r²SCAN gives AgZrPO$_{5}$ (space group #15) a formation energy per atom of -2.52 eV atom⁻¹.

PBEsol gives Ca$_{3}$GeO$_{5}$ (space group #215) a bulk modulus B$_{0}$ of 103 GPa.

PBEsol gives NaLiCdTiO4 (space group I-4) a reciprocal of the direction-averaged inverse hole effective mass of 2.728 m₀, a G$_{H}$ of 23.69 GPa, a VRH Young's modulus of 63.56 GPa, a C11 of 107.5 GPa, a C12 of 52.35 GPa and a C13 of 60.74 GPa.

OFR2 gives NiAuBi$_{2}$ (space group #164) a density of states within about 0.2 eV of the Fermi energy of 0.486 states/eV per atom.

r²SCAN predicts that CaPd2SiAs (space group Fmm2) has a density of states within about 0.4 eV of the Fermi energy of 0.431 states/eV per atom.

HSE06 gives CaGeSeO$_{6}$ (space group #149) a calculated lowest direct band-gap energy E$_{dir}$ of 5.285 eV, a G$_{H}$ of 69.41 GPa, a VRH Young's modulus of 176.4 GPa, a C11 of 315.8 GPa, a C12 of 124.8 GPa and a C13 of 55.86 GPa.

r²SCAN gives C40 VSi2 (space group P6222) a density of states within about 0.2 eV of the Fermi energy of 0.541 states/eV per atom.

PET-OMAD-S (machine-learned potential) predicts that ordered GaP$_{0.5}$As$_{0.25}$Sb$_{0.25}$ (space group #121) has a formation energy per atom of -0.27 eV atom⁻¹.

r²SCAN predicts that Y$_{2}$O$_{2}$Te (yttrium oxytelluride) (space group #164) has a formation energy per atom of -3.22 eV atom⁻¹.

HSE12s gives ordered RbKSe$_{0.5}$S$_{0.5}$ (space group #31) a volume per atom of 34.5 Å^3/atom.

PBEsol gives Pt$_{2}$CoAl$_{3}$ (space group #123) (+1.5% uniaxial strain along [110], other dimensions held) a wavenumber of the lowest-lying optical phonon at the Brillouin zone centre (negative if imaginary) of 47.35 1/cm.

PBEsol gives BaGeF4 (space group P4/mmm) a volume per atom of 16.2 Å^3/atom.

MACE-MPA-0 (machine-learned potential) predicts that Co$_{4}$HfNbSi$_{4}$ (space group #65) has a formation energy per atom of -0.66 eV atom⁻¹.

PBEsol gives Cu$_{5}$In (space group #12) (+3% biaxial strain in the (001) plane) a wavenumber of the lowest-lying optical phonon at the Brillouin zone centre (negative if imaginary) of 68.77 1/cm.

r²SCAN+D3(BJ) gives SbN$_{9}$ (space group #148) (at 4 GPa) a volume per atom of 12.5 Å^3/atom.

LDA predicts that Nb2V2Au3 (space group P3m1) (remark: not the ground state; doubtful: it includes the strain energy of another functional's geometry) has a mixing energy relative to Nb$_{4}$Au$_{3}$ and V$_{4}$Au$_{3}$ in the P6/mmm structure of 24.85 meV/atom.

PBEsol predicts that Cs$_{4}$AuIBrCl (space group #10) has an aggregate shear-wave velocity V$_{S}$ of 1.107 km/s and a Θ$_{D}$ (elastic) of 102.2 K.

optB88-vdW predicts that Li$_{6}$TePo$_{2}$ (space group #71) has a Θ$_{D}$ (elastic) of 226.1 K.

LDA predicts that Zn$_{2}$GaPN$_{4}$ (space group #82) has a Θ$_{D}$ (elastic) of 662.3 K.

PBEsol gives omega-niobium (-1.5% uniaxial strain along [1-100]) a density of states within about 0.2 eV of the Fermi energy of 0.925 states/eV per atom, a Fermi velocity averaged over the Fermi surface of 4.474 10⁵ m/s, an E(ε) − E(0) of 2.044 meV/atom and a σ (uniaxial, tension positive) of -2.578 GPa.

r²SCAN+rVV10 predicts that GeSb2S4 (space group R-3m) (-3% biaxial strain in the (0001) plane) has a volume per atom of 22.2 Å^3/atom.

rev-vdW-DF2 predicts that SrAu$_{2}$Te$_{2}$ (space group #164) has a wavenumber of the lowest-lying optical phonon at the Brillouin zone centre (negative if imaginary) of 32.33 1/cm.

HSE06 gives HfNbFe (space group Imma) a Θ$_{D}$ (elastic) of 340.7 K.

HSE06 predicts that Nb$_{5}$Ir (space group #65) has a calculated band gap of 0.00 eV.